Calculated properties

## D03 Fe₃Al, Ag substitutional on Fe (next to 8 Fe), 1 out of 24
LDA (VWN) results
remark: doubtful
net spin moment of the cell: 45.35 μB

## Au2 Cs3 I1 [P4/mmm, #123], Zn substitutional on Au, dopant: Zn, 12.5%
r2SCAN results
remark: doubtful
net spin moment of the cell: 0.399 μB
largest spin moment on one atom: 0.022 μB